DFT results

At the r²SCAN+rVV10 level, Bi substituting for In in wolframite-type InVO4 [P2/c] (1 in 4) shows a computed widest band gap in the vicinity of the Fermi level of 1.426 eV and a computed energy of the lowest unoccupied state relative to the highest occupied state of 1.426 eV. According to DD-r²SCANH, a Pt atom occupying a Cr lattice site (Pt_Cr) in CrGa2AlO6 [No. 146] (1 of 4 replaced) (remark: doubtful: the run may have ended in a false, metastable or unconverged electronic or spin state) has a computed widest band gap in the vicinity of the Fermi level of 3.131 eV and a computed energy of the lowest unoccupied state relative to the highest occupied state of 0.000 eV. According to HSE06, Ag substituting for Zn (site 3 of 6) in MgZn6O7 [Cm] (1 in 18) (remark: doubtful) has a computed widest band gap in the vicinity of the Fermi level of 1.185 eV. At the r2SCAN level, a Mg atom occupying a Si lattice site (Mg_Si) (site 1 of 2) in SiO2 (silica) [No. 12] (1 of 12 replaced) shows a computed widest band gap in the vicinity of the Fermi level of 5.489 eV and a computed energy of the lowest unoccupied state relative to the highest occupied state of 0.074 eV. Experimentally, undoped SiO2 (amorphous, fused silica) has a band gap of 8.7 eV.